First-principles data

SCAN+rVV10 predicts that PtSn2NbTe7Se (space group Pm) (remark: doubtful: the cell and its end members may not have kept one structure) has a mixing enthalpy with respect to P2/m NbSn2PtTe8 and P2/m NbSn2PtSe8 of 8.684 meV/atom.
DFT (LDA) gives PtSn2NbTe4Se4 (space group P2/m) (remark: doubtful: it includes the strain energy of another functional's geometry) a mixing enthalpy with respect to P2/m NbSn2PtTe8 and P2/m NbSn2PtSe8 of 3.006 meV/atom.